| Formula | Space group | Case | Method | Remark | Result |
|---|---|---|---|---|---|
| CH3CHCH adsorbed on Ru(10-11) | - | - | rev-vdW-DF2 | this method missed its lab check | formation energy w.r.t. CH4(g) + H2(g) 1.52 eV |
| Si2ON2 | Cmc21 | interstitial P | r2SCAN meta-GGA | the spin is unsure; a lower state may be missing | P local moment for q = +2 (PAW sphere) 0.39 μB; P local moment for q = 0 (PAW sphere) 0.21 μB |